bond scission in Ru(CH2CHCHCH2)(CO)3* to give Ru(CH2CHCHCH2)(CO)2* and CO* on Ru(0001) with a pre-existing NH adlayer of density 7.5 nm⁻², 1.59 nm² cell by RPBE//rev-vdW-DF2 (remark: the layer has a lower arrangement that the search missed; it binds differently on the clean surface) → coverage-induced shift of the transition-state energy from its clean-surface value, both relative to the gas phase 1.17 eV
surface reaction *HF → *F + *H on the Rh(111) surface already carrying 11.9 fluorine atoms per nm², 1.01 nm² cell by r²SCAN+rVV10//rev-vdW-DF2 (remark: the same calculation in rev-vdW-DF2 missed its lab check on clean surfaces' barriers; the barrier may be too high, as the path starts above the reactants' lowest state; a lower path, on which other bonds change too, may exist; only an estimate, as no saddle converged; the slab's lower magnetic state isn't used; it binds differently on the clean surface) → coverage-induced shift of the transition-state energy from its clean-surface value, both relative to the gas phase 1.38 eV
the reaction N2H4* → NH2NH* + H* on Mo(110) precovered with 1.7 C6H6 per nm², 1.75 nm² cell by rev-vdW-DF2 (remark: this method missed its lab check on clean surfaces' barriers; the clean surface's cell may differ in width) → coverage-induced shift of the transition-state energy from its clean-surface value, both relative to the gas phase 0.26 eV
dissociation of adsorbed N2H4 into NH2NH* and H* on Ir(111) bearing 1.9 hexafluoroacetylacetonate per nm², 1.61 nm² cell, hfac: hexafluoroacetylacetonate by RPBE//rev-vdW-DF2 (remark: the barrier may be too high, as the path starts above the reactants' lowest state; the clean surface's cell may differ in width) → coverage-induced shift of the transition-state energy from its clean-surface value, both relative to the gas phase 0.10 eV